{"compound": "BaEu2PdO5", "space_group": "P4/mbm", "method": "r²SCAN", "formation energy from the elements [eV atom⁻¹]": -2.6}
{"compound": "tetragonal thallium cadmium fluoride Tl2CdF4", "space_group": "I4/mmm, no. 139", "method": "HSE", "formation energy from the elements [eV atom⁻¹]": -2.0}
{"compound": "rhombohedral CaEu2B2O6", "space_group": "R-3m, no. 166", "method": "r²SCAN", "formation energy from the elements [eV atom⁻¹]": -3.0}
{"compound": "orthorhombic CoKIO6", "space_group": "C222_1, no. 20", "method": "r²SCAN+U", "formation energy from the elements [eV atom⁻¹]": -0.9}
{"compound": "tetragonal TcReO5Cl", "space_group": "P4/nmm, no. 129", "method": "r²SCAN+rVV10", "formation energy from the elements [eV atom⁻¹]": -1.5}
{"compound": "monoclinic lithium manganese vanadium chloride Li2Mn3V2Cl12", "space_group": "C2/m, no. 12", "method": "GGA-PBE", "formation energy from the elements [eV atom⁻¹]": -1.3}
{"compound": "Li3MnFe4O8", "space_group": "P1", "method": "r²SCAN", "formation energy from the elements [eV atom⁻¹]": -1.8}
{"compound": "orthorhombic silver niobium molybdenum oxide AgNbMoO6", "space_group": "Pnma, no. 62", "method": "r²SCAN+rVV10", "formation energy from the elements [eV atom⁻¹]": -2.1}